Q: What does LAK on r2SCAN geometries give for an O atom (bonded to 2 Ga and 1 Zn; 3.02 Å from the defect) at an O vacancy holding two H (charge +2; as one H on metal and a hydroxyl; the missing O was bonded to 1 In and 3 Zn; nearest metals Zn at 1.9 Å, In at 1.9 Å, Zn at 2.0 Å, Zn at 3.1 Å and Zn at 3.2 Å) in low-density amorphous InGaZnO4 (4.75 g/cm³) (remark: such values missed their lab check; a learned potential made the glass)?
A: The nuclear quadrupole coupling constant C_Q of ¹⁷O is 4.96 MHz.

Task: estimate the HSE06 on r2SCAN geometries result for an O atom (bonded to 4 In at 2.02 to 2.63 Å) in amorphous In-Ga-Zn oxide (In:Ga:Zn = 10:1:1) (defect-free, quenched sample 3) (remark: such values missed their lab check; a learned potential made the glass).
Answer: nuclear quadrupole coupling constant C_Q of ¹⁷O 3.46 MHz

Task: estimate the LAK on r2SCAN geometries result for an O atom (bonded to 2 In and 1 Ga; 2.92 Å from the defect) at an O vacancy holding one H (charge +1; as H on metal; the missing O was bonded to 1 In, 2 Ga and 1 Zn; nearest metals Ga at 1.8 Å, Ga at 2.1 Å, In at 2.2 Å, Zn at 2.4 Å and Zn at 3.6 Å) in amorphous In-Ga-Zn oxide (In:Ga:Zn = 1:2:1) (remark: such values missed their lab check; a learned potential made the glass).
Answer: nuclear quadrupole coupling constant C_Q of ¹⁷O 3.92 MHz

Q: What does LAK on r2SCAN geometries give for an O atom (bonded to 2 In and 2 Ga; 2.71 Å from the defect) at interstitial H (charge +1; as a hydroxyl; nearest metals Ga at 2.5 Å, Ga at 2.6 Å, In at 2.7 Å, In at 3.0 Å and In at 3.0 Å) in amorphous In-Ga oxide (In:Ga = 1:1) (remark: such values missed their lab check; a learned potential made the glass; the sign means little, as η is near 1)?
A: The nuclear quadrupole coupling constant C_Q of ¹⁷O is -2.80 MHz.